We ran PET-OMAD-S (machine-learned potential) on the Ru-Rh compound RuRh (P-3m1) and found that its elastic constant C44 is 134.6 GPa, its polycrystalline Poisson's ratio ν (Hill average) is 0.278, its polycrystalline P-wave velocity is 6.429 km s⁻¹, its aggregate shear-wave velocity VS is 3.564 km s⁻¹ and its Debye characteristic temperature from elastic data is 497.8 K.